Computed values

crystal & symmetry & system & theory & remark & result \\
\hline
MnPt$_7$Ge$_2$Bi$_2$ & I4/mmm & neutral Mn$_\text{Ge}$, calculated in a cell of 24 atoms & PBEsol+DMFT & - & maximum long-time d-shell magnetic moment in the paramagnetic phase 4.303 μ_B; largest instantaneous d-shell magnetic moment 4.371 μ_B \\
Ta2MnFe & P4/mmm & Co substituting for Mn, 1 in 8 & PBEsol+DMFT & - & maximum long-time d-shell magnetic moment in the paramagnetic phase 1.047 μ_B; largest instantaneous d-shell magnetic moment 1.829 μ_B \\
AgRhP$_2$O$_8$ & C2/m & neutral V$_\text{O}$ (site 2 of 3), calculated in a cell of 36 atoms & PBEsol+DMFT & - & maximum long-time d-shell magnetic moment in the paramagnetic phase 0.052 μ_B; largest instantaneous d-shell magnetic moment 1.097 μ_B \\
FeIrGa intermetallic & P$\bar{6}$2m & (10$\bar{1}$0) facet, 16.4 Å thick & PBEsol+DMFT & - & maximum long-time d-shell magnetic moment in the paramagnetic phase 2.441 μ_B; largest instantaneous d-shell magnetic moment 2.729 μ_B \\
(11$\bar{2}$0)-oriented VBaAsO$_6$ surface & P312 & 7.5 Å thick & PBEsol+DMFT & - & maximum long-time d-shell magnetic moment in the paramagnetic phase 0.030 μ_B; largest instantaneous d-shell magnetic moment 1.458 μ_B \\
(001)-oriented pyrite-type FeTe$_2$ surface & Pa$\bar{3}$ & 6.2 Å thick & PBEsol+DMFT & - & maximum long-time d-shell magnetic moment in the paramagnetic phase 1.599 μ_B; largest instantaneous d-shell magnetic moment 2.128 μ_B \\
MnPt$_3$Cu intermetallic & Cmcm & - & PBEsol+DMFT & not the ground state & maximum long-time d-shell magnetic moment in the paramagnetic phase 3.864 μ_B; largest instantaneous d-shell magnetic moment 3.984 μ_B \\
Sn2MnTe4 & C2/m & (100) surface, 6.8 Å film & PBEsol+DMFT & - & maximum long-time d-shell magnetic moment in the paramagnetic phase 3.708 μ_B; largest instantaneous d-shell magnetic moment 3.835 μ_B \\
chromium nickel phosphide CrNiP & Pnma & - & PBEsol+DMFT & not the ground state & maximum long-time d-shell magnetic moment in the paramagnetic phase 1.541 μ_B; largest instantaneous d-shell magnetic moment 2.469 μ_B; quasiparticle mass renormalization 2.851 \\
LiNbO3-type MgTiO3 & R3c & Mn substituting for Ti, 12.5% Mn & PBEsol+DMFT & - & maximum long-time d-shell magnetic moment in the paramagnetic phase 2.960 μ_B; largest instantaneous d-shell magnetic moment 3.160 μ_B \\
tantalum cobalt phosphide TaCoP & Pnma & - & PBEsol+DMFT & - & maximum long-time d-shell magnetic moment in the paramagnetic phase 0.145 μ_B; largest instantaneous d-shell magnetic moment 1.365 μ_B; quasiparticle mass renormalization 1.209 \\
nickel phosphide Ni$_3$P & Cmcm & (001) facet, 9.9 Å thick & PBEsol+DMFT & - & maximum long-time d-shell magnetic moment in the paramagnetic phase 0.105 μ_B; largest instantaneous d-shell magnetic moment 0.995 μ_B; quasiparticle mass renormalization 1.422 \\
SrMnNiGe2 & I-4m2 & neutral Ni vacancy, 25-atom cell & PBEsol+DMFT & - & maximum long-time d-shell magnetic moment in the paramagnetic phase 2.994 μ_B; largest instantaneous d-shell magnetic moment 3.281 μ_B \\
Ba3ScFe2O9 & P-3m1 & neutral O vacancy (next to 1 Fe), 30-atom cell & PBEsol+DMFT & - & maximum long-time d-shell magnetic moment in the paramagnetic phase 4.401 μ_B; largest instantaneous d-shell magnetic moment 4.466 μ_B \\
NiAs-type AlP & P6$_3$/mmc & Cr$_\text{Al}$, substituted fraction x = 1/18 & PBEsol+DMFT & - & maximum long-time d-shell magnetic moment in the paramagnetic phase 3.056 μ_B; largest instantaneous d-shell magnetic moment 3.319 μ_B \\
Ti$_3$Co$_2$Cu intermetallic & P$\bar{3}$m1 & (10$\bar{1}$0) facet, 10.9 Å thick & PBEsol+DMFT & - & maximum long-time d-shell magnetic moment in the paramagnetic phase 0.455 μ_B; largest instantaneous d-shell magnetic moment 1.714 μ_B; quasiparticle mass renormalization 1.401 \\
ZrTiAg intermetallic & - & (101)-oriented slab, ≈10-Å-thick layer & PBEsol+DMFT & - & maximum long-time d-shell magnetic moment in the paramagnetic phase 0.555 μ_B; largest instantaneous d-shell magnetic moment 1.760 μ_B; quasiparticle mass renormalization 1.173 \\
indium chromium aluminum oxide In$_2$CrAlO$_6$ & R3 & - & PBEsol+DMFT & - & maximum long-time d-shell magnetic moment in the paramagnetic phase 2.928 μ_B; largest instantaneous d-shell magnetic moment 3.061 μ_B \\
NbSe$_2$Cl$_2$ & P$\bar{1}$ & - & PBEsol+DMFT & - & maximum long-time d-shell magnetic moment in the paramagnetic phase 0.000 μ_B; largest instantaneous d-shell magnetic moment 1.579 μ_B \\
ZrNiCuZn & F-43m & Pt substituting for Ni, 1 in 8 & PBEsol+DMFT & - & maximum long-time d-shell magnetic moment in the paramagnetic phase 0.110 μ_B; largest instantaneous d-shell magnetic moment 1.002 μ_B \\
strontium titanium chromium oxide Sr$_3$TiCr$_2$O$_9$ & P3m1 & neutral V$_\text{Sr}$ (site 1 of 2), calculated in a cell of 45 atoms & PBEsol+DMFT & - & maximum long-time d-shell magnetic moment in the paramagnetic phase 1.232 μ_B; largest instantaneous d-shell magnetic moment 2.080 μ_B \\
copper titanium indium selenide CuTi$_4$InSe$_8$ & I$\bar{4}$m2 & - & PBEsol+DMFT & - & maximum long-time d-shell magnetic moment in the paramagnetic phase 0.508 μ_B; largest instantaneous d-shell magnetic moment 1.585 μ_B \\
Fe$_4$PtNi$_3$ intermetallic & P4/mmm & Zn$_\text{Ni}$ (site 1 of 3), substituted fraction x = 1/12 & PBEsol+DMFT & - & maximum long-time d-shell magnetic moment in the paramagnetic phase 2.335 μ_B; largest instantaneous d-shell magnetic moment 2.648 μ_B \\
FeGa$_4$ intermetallic & Im$\bar{3}$m & neutral Fe$_\text{Ga}$, calculated in a cell of 25 atoms & PBEsol+DMFT & - & maximum long-time d-shell magnetic moment in the paramagnetic phase 2.052 μ_B; largest instantaneous d-shell magnetic moment 2.361 μ_B \\